Simulation summary

[PET-OMat-S (machine-learned potential)] NbSi3C4 in No. 156, neutral C-site vacancy (site 1 of 4), 32-atom cell, from the pure elements: defect formation energy = 2.76 eV
[DFT-LDA] ordered Sr2Mg0.5Zn0.5N2 in No. 65, neutral Sr-site vacancy (site 2 of 2), 30-atom cell, from the pure elements (remark: doubtful: it includes the strain energy of another functional's geometry): defect formation energy = 5.70 eV
[DFT (PBEsol)] ordered PtSe1.5Te0.5, neutral Pt antisite on the Te site in a sheet, 24-atom cell, from the pure elements: defect formation energy = 1.22 eV
[r2SCAN meta-GGA] In2AlN3 in No. 156, neutral interstitial O, 24-atom cell, from the pure elements: defect formation energy = -0.38 eV